DFT results

trigonal In4SSeTe2 [P3m1] was studied in PBE+D3(BJ), where its mean atomic volume equals 31.0 Å3/atom.

Si3Ge2Sn [Imm2] (-0.8% uniaxial strain along [100]) was studied in GFN1-xTB (tight binding), where its mean atomic volume equals 24.2 Å3/atom.